Calculated properties

Formula & Symmetry & System & Theory & Result \\
\hline
K2Li4BiSb & Pmm2 & -2.25% uniaxial strain along [001] & DFT (PBEsol) & strain-induced change in total energy 0.518 meV/atom; σ (uniaxial, tension positive) -0.276 GPa \\
tetragonal NaLiCdTiO4 & I-4, #82 & (001) plane strained biaxially by +1.5% & CHGNet 0.3.0 (machine-learned potential) & strain-induced change in total energy 0.714 meV/atom; mean in-plane stress σ_∥ (positive = tensile) 0.548 GPa \\
rock-salt cadmium monosulfide & - & (001)-plane biaxial strain: +2%, cell clamped out of plane & SCAN+rVV10 & strain-induced change in total energy 8.052 meV/atom; mean in-plane stress σ_∥ (positive = tensile) 3.792 GPa \\
theta-Al2O3 & C2/m & +2.4% uniaxial strain along [100], other dimensions held & DFT (r2SCAN) & strain-induced change in total energy 4.577 meV/atom; σ (uniaxial, tension positive) 6.945 GPa \\
tetragonal Rb2MgGeTe4 & I-42m, #121 & (100) plane strained biaxially by -0.8% & DFT-LDA & strain-induced change in total energy 0.654 meV/atom; mean in-plane stress σ_∥ (positive = tensile) -0.405 GPa \\
cubic zinc telluride & F-43m, #216 & (111) plane strained biaxially by +2.25% & DFT (PBEsol) & strain-induced change in total energy 8.437 meV/atom; mean in-plane stress σ_∥ (positive = tensile) 2.168 GPa \\
tetragonal GaAl4N2P3 & I-4m2, #119 & (001) plane strained biaxially by +1.6% & DFT-LDA & strain-induced change in total energy 3.713 meV/atom; mean in-plane stress σ_∥ (positive = tensile) 2.444 GPa \\
BSiPN4 & R3 & +4.5% biaxial strain in the (10-10) plane & PBEsol+D3 & strain-induced change in total energy 63.09 meV/atom; mean in-plane stress σ_∥ (positive = tensile) 17.81 GPa \\
monoclinic CsAlS2 & C2/c, #15 & +0.8% axial strain in the [010] direction & MACE-MPA-0 (machine-learned potential) & strain-induced change in total energy 0.095 meV/atom; σ (uniaxial, tension positive) 0.118 GPa \\
beta-BaHfP2O8 & - & (0001)-plane biaxial strain: +1.5%, cell clamped out of plane & MACE-MPA-0 (machine-learned potential) & strain-induced change in total energy 4.888 meV/atom; mean in-plane stress σ_∥ (positive = tensile) 3.238 GPa \\
alpha-plumbous oxide & - & -0.8% axial strain in the [100] direction & rVV10 & strain-induced change in total energy 0.014 meV/atom; σ (uniaxial, tension positive) -0.028 GPa \\
InGaAl2N4 & P-42m & +2% biaxial strain in the (001) plane & PET-OMat-S (machine-learned potential) & strain-induced change in total energy 6.886 meV/atom; mean in-plane stress σ_∥ (positive = tensile) 4.427 GPa \\